When ZnGa10O16 in R3m is calculated with DFT-HSE06, the calculated band gap with spin-orbit coupling is 4.04 eV.